Within PET-OMat-S (machine-learned potential), InAlO$_3$ (space group R3m) is found to have an elastic constant C$_{44}$ of 102.3 GPa, a ν$_{VRH}$ of 0.294, a polycrystalline longitudinal elastic wave velocity v$_l$ of 7.279 km s⁻¹, a shear sound speed (polycrystalline) of 3.928 km s⁻¹ and a θ$_D$ from elastic constants of 582.8 K.
Within Stillinger-Weber (force field), HgZnSeTe (space group R3m) is found to have an elastic constant C$_{44}$ of 20.05 GPa, a ν$_{VRH}$ of 0.345, a polycrystalline longitudinal elastic wave velocity v$_l$ of 3.381 km s⁻¹, a shear sound speed (polycrystalline) of 1.643 km s⁻¹ and a θ$_D$ from elastic constants of 181.7 K.